| compound | case | method | remark | energy measured from the phase-separated perovskites 0.25 CaTiO3 + 0.75 BaZrO3 [meV per formula unit] |
|---|---|---|---|---|
| 8-formula-unit CaTiO3 perovskite supercell with 6 Ba substituted for Ca and 6 Zr for Ti | quasi-random site occupation (one cell), zero-stress geometry | LDA | not checked against measurements; the perovskite cell's tilts and polarity may come from its cation order | 208.3 |